Calculated properties

Interstitial zirconium atom at a 90° Shockley partial dislocation in cubic silicon (No. 227) (Burgers vector 1/6⟨112⟩, line along ⟨110⟩, glide plane (111), core structure: glide set, with the single-period reconstruction, one defect per 15.4 Å of line) was studied in r2SCAN meta-GGA (remark: this method missed its lab check; the clean core has a lower form, which was corrected for), where its binding energy to the dislocation in charge state +1 (positive = attractive) equals 1.26 eV and its binding energy to the dislocation in charge state 0 (positive = attractive) equals 1.54 eV.